First-principles data

Calculations on MgGa$_{2}$SiN$_{4}$ (Pmn2$_{1}$, no. 31) with r2SCAN+rVV10 with the gap of HSE06, with independent particles yield a thin-film extinction coefficient (k) at λ = 193 nm of 0.32 and a Re(ñ) of the film at 193 nm of 2.75.
With r2SCAN, with independent particles, we obtain for Y$_{12}$Cu$_{5}$Bi (Immm, no. 71) a thin-film extinction coefficient (k) at λ = 193 nm of 1.45, a Re(ñ) of the film at 193 nm of 1.16 and an absorber thickness for OD = 3 at λ = 193 nm of 77 nm.
With r2SCAN, with independent particles, we obtain for Sc2Mg2Hf (I4/mmm) a thin-film extinction coefficient (k) at λ = 193 nm of 1.75 and a Re(ñ) of the film at 193 nm of 0.80.
With r2SCAN, with independent particles, we obtain for Ba$_{4}$ZnO (Cmcm, no. 63) a thin-film extinction coefficient (k) at λ = 193 nm of 0.78 and a Re(ñ) of the film at 193 nm of 0.88.